First-principles data

With HSE, we obtain for a native oxygen interstitial (O(i)) in o-hafnium oxide (Pca2_1) a μ_spin(q = 0) of 0 μ_B and a μ_spin(q = -2) of 0 μ_B.